DFT (PBEsol) gives In substituting for Ge in A15 Mo3Ge (Pm-3n) (1 in 8) (remark: doubtful: the average over energy may be far from the value at the Fermi level itself, and can even change the other way) a DOS within ~0.4 eV of EF of 0.508 states/eV per atom. r²SCAN+rVV10 predicts that the V_Mn^{×} defect in tetragonal NbMnRh6 (P4/mmm, #123) (supercell size: 32 atoms) has a DOS within ~0.4 eV of EF of 0.919 states/eV per atom, a spin polarization near the Fermi level of 8.26 %, a M_tot per cell of 11.69 μ_B and a maximum spin magnetic moment on a single atom of 3.969 μ_B. DFT (r2SCAN) gives rhombohedral ordered Ga0.8Al0.2P0.2Sb0.8 (R3m, #160) a DOS within ~0.4 eV of EF of 0.039 states/eV per atom. DFT (PBEsol) predicts that a two-dimensional structure of Ta3Mo3S5NSe6 (two widely spaced dopants) has a DOS within ~0.4 eV of EF of 0.513 states/eV per atom and an energy of the pair relative to the two isolated defects of -0.104 eV.